Calculated properties

pristine (001) facet of C54-type TiSi2, surface Ti atom (bonded to 7 Si, and to Cl of the adsorbate; 0.1 Å above the adsorbate-free surface's top heavy atom) beside reacted AlMeCl2 (inserted into a surface bond), coverage 0.64 per nm² by r²SCAN on r²SCAN+rVV10 geometries (remark: the thin slab distorts; the surface is metastable, as it has a lower form; other products may be lower) -> Bader charge of Ti (ground state) 1.31 e, Bader charge of Ti (with the core hole, counting its charge) 0.91 e